With DFT (LDA), we obtain for bismuth replacing palladium (Bi(Pd)) in tetragonal NiPdGe [No. 129] (1 in every 8 substituted) a density of states within about 0.4 eV of the Fermi level of 0.409 states/eV per atom.

Calculations on sodium replacing zirconium (Na(Zr)) in tetragonal AgZrHf [No. 107] (1 in every 9 substituted) with DFT-PBEsol yield a density of states within about 0.4 eV of the Fermi level of 0.633 states/eV per atom.

Calculations on hafnium replacing niobium (Hf(Nb)) (site 5 of 7) in orthorhombic Pd₃Nb₁₃ [No. 38] (1 in every 26 substituted) with WC yield a density of states within about 0.4 eV of the Fermi level of 0.927 states/eV per atom.

With DFT-HSE06, we obtain for orthorhombic CSiGe₂ [No. 31] a density of states within about 0.4 eV of the Fermi level of 0.020 states/eV per atom.

With DFT-PBEsol, we obtain for a neutral Sn-on-Ta antisite (site 1 of 2) in Ta3Sn [P4/mmm] (32-atom cell) a density of states within about 0.4 eV of the Fermi level of 0.681 states/eV per atom.

Calculations on orthorhombic Rh₂UGe₂ [No. 67] with DFT (LDA) (remark: not the ground state) yield a density of states within about 0.4 eV of the Fermi level of 1.759 states/eV per atom, a spin polarisation near the Fermi level of 60.66 % and a largest spin moment on one atom of 1.678 μB.

Calculations on neutral hydrogen at an interstitial site (Hᵢ) in cubic PbScBa₂O₆ [No. 225] (supercell size: 40 atoms) with DFT-HSE06 (remark: doubtful: the average over energy may be far from the value at the Fermi level itself, and can even change the other way) yield a density of states within about 0.4 eV of the Fermi level of 0.603 states/eV per atom.

Calculations on indium replacing tin (In(Sn)) in trigonal SnRuU [No. 157] (1 in every 9 substituted) with AM05 yield a density of states within about 0.4 eV of the Fermi level of 1.920 states/eV per atom, a spin polarisation near the Fermi level of 57.17 %, a net spin moment of the cell of 11.21 μB and a largest spin moment on one atom of 1.414 μB.

With DFT-HSE06, we obtain for germanium replacing gallium (Ge(Ga)) (next to 2 Ga, 6 Zn and 4 Zr) in orthorhombic Ga₃Zn₃Zr₂ [No. 47] (1 in every 12 substituted) a density of states within about 0.4 eV of the Fermi level of 0.223 states/eV per atom.

With DFT (LDA), we obtain for platinum replacing gold (Pt(Au)) in hexagonal AuLaAs [No. 194] (1 in every 8 substituted) a density of states within about 0.4 eV of the Fermi level of 0.651 states/eV per atom.

With DFT-PBEsol, we obtain for gallium replacing germanium (Ga(Ge)) in orthorhombic CoTiGe [No. 62] (1 in every 8 substituted) a density of states within about 0.4 eV of the Fermi level of 0.753 states/eV per atom.

Calculations on a neutral missing selenium atom (V(Se)) (site 2 of 2) in monoclinic Sc₄PSe₂S [No. 10] (supercell size: 32 atoms) with r2SCAN-L yield a density of states within about 0.4 eV of the Fermi level of 0.498 states/eV per atom.

Calculations on orthorhombic InMgCa [No. 62] with DFT (LDA) yield a density of states within about 0.4 eV of the Fermi level of 0.631 states/eV per atom.

With DFT-r2SCAN, we obtain for a neutral missing tantalum atom (V(Ta)) (14-fold site) in tetragonal FeNb₄Ta₃ [No. 123] (supercell size: 32 atoms) a density of states within about 0.4 eV of the Fermi level of 1.117 states/eV per atom, a spin polarisation near the Fermi level of -0.40 % and a largest spin moment on one atom of 2.321 μB.

Calculations on 1T-PtSe₂ with DFT-PBEsol yield a density of states within about 0.4 eV of the Fermi level of 0.262 states/eV per atom.

With MS1, we obtain for rock-salt ZrN a density of states within about 0.4 eV of the Fermi level of 0.314 states/eV per atom.

With DFT-r2SCAN, we obtain for trigonal Mn₃Ta [No. 156] (remark: not the ground state) a density of states within about 0.4 eV of the Fermi level of 0.879 states/eV per atom, a spin polarisation near the Fermi level of 33.08 % and a largest spin moment on one atom of 3.437 μB.

Calculations on zinc replacing aluminum (Zn(Al)) in tetragonal AlCa₂O₄ [No. 139] (1 in every 5 substituted) with DFT-PBEsol yield a density of states within about 0.4 eV of the Fermi level of 0.583 states/eV per atom.

With DFT-r2SCAN, we obtain for L21 AlRu₂Nb a density of states within about 0.4 eV of the Fermi level of 0.072 states/eV per atom.

Calculations on Y substituting for Pt in Ti3Pt [Pm-3n] (12.5% Y) with DFT-HSE06 yield a density of states within about 0.4 eV of the Fermi level of 0.730 states/eV per atom.

With optB88-vdW, we obtain for hexagonal Rh₆BaSi₄ [No. 187] a density of states within about 0.4 eV of the Fermi level of 0.383 states/eV per atom.

Calculations on a neutral Zr vacancy in ScZrSi [P-62m] (27-atom cell) with DFT (LDA) yield a density of states within about 0.4 eV of the Fermi level of 1.010 states/eV per atom.

Calculations on hexagonal Nb₃Ti₂Ge₃ [No. 193] with DFT-PBEsol yield a density of states within about 0.4 eV of the Fermi level of 0.879 states/eV per atom.

Calculations on a neutral zirconium-on-tellurium antisite defect (Zr(Te)) (site 2 of 2) in monoclinic Zr₂Te [No. 12] (supercell size: 36 atoms) with r2SCAN+SOC yield a density of states within about 0.4 eV of the Fermi level of 0.819 states/eV per atom.

With DFT-HSE06, we obtain for trigonal Bi₂ZrHf₃P₂ [No. 156] a density of states within about 0.4 eV of the Fermi level of 0.233 states/eV per atom.

With DFT-PBEsol, we obtain for Mg3Hf2ZrNi3 [Amm2] a density of states within about 0.4 eV of the Fermi level of 0.832 states/eV per atom and an energy of mixing from MgZrNi and MgHfNi in the P-62m structure of 0.085 meV/atom.

With DFT-PBEsol, we obtain for a neutral missing vanadium atom (Va(V)) (8-fold site) in hexagonal V₅P₃ [No. 193] (supercell size: 32 atoms) a density of states within about 0.4 eV of the Fermi level of 0.917 states/eV per atom.

With DFT-r2SCAN, we obtain for selenium replacing sulfur (Se(S)) in rock-salt ScS (Se doping level: 12.5%) a density of states within about 0.4 eV of the Fermi level of 0.487 states/eV per atom.

With revTPSS, we obtain for 1T-VS₂ a density of states within about 0.4 eV of the Fermi level of 0.568 states/eV per atom, a spin polarisation near the Fermi level of 26.29 % and a largest spin moment on one atom of 0.803 μB.

Calculations on a neutral missing germanium atom (V(Ge)) in tetragonal In₄La₃Ge [No. 140] (supercell size: 32 atoms) with DFT-r2SCAN yield a density of states within about 0.4 eV of the Fermi level of 0.586 states/eV per atom.

With DFT-r2SCAN, we obtain for silver replacing tungsten (Ag(W)) in β-WP₂ (Ag doping level: 8.33%) (remark: doubtful: the average over energy may be far from the value at the Fermi level itself, and can even change the other way) a density of states within about 0.4 eV of the Fermi level of 0.210 states/eV per atom.

Calculations on a neutral C-on-Bi antisite in MgLa2CBi [P4/mmm] (40-atom cell) with DFT-r2SCAN (remark: doubtful) yield a density of states within about 0.4 eV of the Fermi level of 0.385 states/eV per atom.